Simulation summary

orthorhombic CrCoP [#62] was studied in r2SCAN, where its net moment equals 0.8 μB per atom. tetragonal Ga2NP [#115] was studied in HSE12s, where its calculated widest gap near the Fermi level equals 1.522 eV and its calculated gap between filled and empty levels equals 1.522 eV. Within BEEF-vdW, GaAlBSb3 [Cm] (remark: doubtful: it includes the strain energy of another functional's geometry) is found to have an energy of formation of 0.2 eV per atom. Within SevenNet-l3i5 (machine-learned potential), monoclinic In2O3 [#12] is found to have an energy of formation of -1.5 eV per atom. As measured, In2O3 (Ia-3) has a formation enthalpy of -927.4 kJ/mol, or -1.922 eV/atom (298 K).